DFT results

| Crystal | Space group | Theory | Lowest zone-centre optic mode frequency (negative when imaginary) [cm^-1] |
|---|---|---|---|
| CoPt$_{3}$Cu$_{2}$ | Pmm2, no. 25 | PET-OMat-S (machine-learned potential) | 64.06 |
| SrCa$_{4}$O$_{5}$ | C2/m, no. 12 | PBEsol | 130.3 |
| SiSbSe$_{3}$ | R-3, no. 148 | SevenNet-0+D3(BJ) (machine-learned potential) | 32.64 |
| Sr$_{3}$Pd$_{7}$Al$_{2}$ | R-3m, no. 166 | PET-OMat-S (machine-learned potential) | 67.35 |
| NbMoO$_{4}$ | I-4m2, no. 119 | PET-OMAD-S (machine-learned potential) | 116.1 |
| Pd$_{2}$AuAgSn$_{4}$ | P-3m1, no. 164 | PBEsol | 51.97 |
| W3Mo2S6Se4 | Cm | PET-OMat-S+D3(BJ) (machine-learned potential) | 53.02 |
| InGaAl3As5 | Cm | PBEsol | 53.55 |